* second transition state in the aqueous cleavage of the Ge-F bond of Ge(OH)3-F by HF, 3 further explicit waters, etchant at 1 mol/L, associative path; at this point: Ge-F breaks and H transfer: ωB97M-V/SMD//B3LYP-D4 Ge-F Wiberg bond order (bond to the leaving group) 0.11, intrinsic atomic orbital charge on the central Ge 1.83 e, intrinsic atomic orbital charge on the leaving F -0.61 e